Simulation summary

At the DFT-PBEsol level, Sr2TiSnO6 (strontium titanium tin oxide) in I4/m, no. 87 (under uniaxial strain of +0.8% in the [001] direction) shows an average transverse strain of -0.239 %.
At the DFT-PBEsol level, MgCdZn2O4 in P3m1 (-1% uniaxial strain along [1-100]) shows an average transverse strain of 0.353 %.
According to DFT-PBEsol, InAlN2 (indium aluminum nitride) in P3m1, no. 156 (under uniaxial strain of +1.5% in the [0001] direction) has an average transverse strain of -0.368 %.
According to DFT-PBE, Cs4GaNbBr12 (cesium gallium niobium bromide) in R-3m, no. 166 (under uniaxial strain of +0.5% in the [1-100] direction) has an average transverse strain of -0.141 %.
At the DFT-PBEsol level, intermetallic YFe3GaBi in P-6m2, no. 187 (under uniaxial strain of +3% in the [1-100] direction) shows an average transverse strain of -0.690 %.
According to DFT-PBE, α-silicon nitride (under uniaxial strain of -0.8% in the [11-20] direction) has an average transverse strain of 0.184 %.
At the DFT-PBEsol level, hafnium oxide (HfO2) in P4_2/nmc, no. 137 (under uniaxial strain of -1% in the [001] direction) shows an average transverse strain of 0.114 %.
According to DFT-PBE, In3GaSb4 (indium gallium antimonide) in R3m, no. 160 (under uniaxial strain of +1.5% in the [0001] direction) has an average transverse strain of -0.330 %.